DFT results

crystal	symmetry	observed	method	result
CsGdIr4Si4	P4/mmm	-	r²SCAN	mass per unit volume 9.49 g/cm³; cohesive energy per atom 6.01 eV atom⁻¹; D(EF) 0.301 per eV per atom
antiperovskite La3InN	Pm-3m	density = 6.821 g/cm³ (cubic, calculated from X-ray lattice parameter)	r²SCAN	mass per unit volume 6.67 g/cm³; signed distance to the hull of all other phases (positive above) -76 meV per atom; cohesive energy per atom 4.83 eV atom⁻¹; D(EF) 0.44 per eV per atom